Al₃InN₂P₂ in P3m1, (112̄0) surface plane, 8.8 Å thin film by HSEsol (remark: doubtful: it includes the strain energy of another functional's geometry) → surface energy 0.1 J m⁻²